DFT results

At the HSE06 hybrid DFT level, BaCa3Co2Na2N2 (Fmmm) shows a density of states within about 0.4 eV of the Fermi level of 0.433 states/eV per atom and an energy of mixing from Ba2CoNaN and Ca2CoNaN in the P4/mmm structure of 36.29 meV/atom. According to RS-DDH, Se substituting for Cl in SrH4O2Cl2 (C2/c) (1 in 8) has a calculated gap between filled and empty levels of 3.505 eV, a net spin moment of the cell of 1 μB and a largest spin moment on one atom of 0.460 μB. According to DFT (PBEsol), hexagonal YH₃O₃ (P6₃/m) has a calculated smallest direct gap of 3.845 eV. According to DFT (PBEsol), the (101̄0) surface plane of Mg₃Pd₂Ag₃ (P6̄2m) (6.3 Å slab) has a surface energy of 1.34 J/m². At the vdW-DF2 level, a La substitutional on Ba in BaIrF₆ (R3̄m) (1-in-8 replacement) shows a density of states within about 0.4 eV of the Fermi level of 0.637 states/eV per atom, a spin polarisation near the Fermi level of -54.23 %, a net spin moment of the cell of 7 μB and a largest spin moment on one atom of 0.652 μB. At the DFT (PBEsol) level, a neutral vacancy on the Ga sublattice (next to 1 As and 3 P) in In₂GaP₂As (Pm) (24-site supercell, all Δμ = 0 relative to the elemental phases) (remark: doubtful) shows a defect formation energy of 3.78 eV. At the r2SCAN meta-GGA level, a Te substitutional on S (site 2 of 2) in SrB₂S₄ (P2/m) (1-in-16 replacement) shows a calculated widest gap near the Fermi level of 2.087 eV and a calculated gap between filled and empty levels of 2.087 eV. According to DFT (PBEsol), V₂CoNiSi₂ (R3̄m) has a net moment of 0.19 μB per atom. At the DFT (PBEsol) level, La₂GaTe (R3̄m) shows a volume of 31.3 Å³ per atom. According to r2SCAN+SOC, the (100) surface plane of NaPdTl₂F₆ (I4/mmm) (8.9 Å slab) has a work function of 5.53 eV. According to HSE06 hybrid DFT, Cu₄CdHgSn₂Te₈ (Amm2) (remark: doubtful: it includes the strain energy of another functional's geometry) has an energy of mixing from Cu2CdSnTe4 and Cu2HgSnTe4 in the I-42m structure of -0.069 meV/atom. At the r2SCAN+D3(BJ) level, a neutral vacancy on the Pt sublattice (site 2 of 5) in Pt₅SSe₈Te (P3m1) (45-site supercell) shows a density of states within about 0.4 eV of the Fermi level of 0.269 states/eV per atom. According to PET-OMat-S (machine-learned potential), Hf₃ZrMn₂GaSb₂ (Amm2) (remark: not the ground state) has a bulk modulus of 93 GPa. According to PET-OMat-S (machine-learned potential), ScTiPd₂ (P4/mmm) has a volume of 17.2 Å³ per atom. At the HSE06 hybrid DFT level, the (001) surface plane of Y₂SnTe₄ (C2/m) (20.3 Å slab) shows a calculated band gap of 1.00 eV. At the HSE06 hybrid DFT level, the (001) surface plane of LaPt₂Zn₄ (P4₂/mnm) (10.5 Å slab) (remark: doubtful) shows a density of states within about 0.2 eV of the Fermi level of 0.425 states/eV per atom.